PBEsol gives a neutral Fe-on-Ni antisite in FeNiB2 (C2/m) (24-atom cell) a density of states within about 0.4 eV of the Fermi level of 0.524 states/eV per atom, a spin polarisation near the Fermi level of -14.92 %, a net spin moment of the cell of 3.125 μB and a largest spin moment on one atom of 0.764 μB.